Simulation summary

DD-PBE0 on HSE06 geometries gives molybdenum on a lattice site (Mo$_{\mathrm{Si}}$) in Si-I (charge -1, spin 1/2, about D2d symmetry, nucleus: Mo with 4 Si at 2.41 Å, part of the defect and with the most spin) (remark: not checked against measurements) a quadrupole coupling eQVzz/h of ⁹⁵Mo of -2.97 MHz.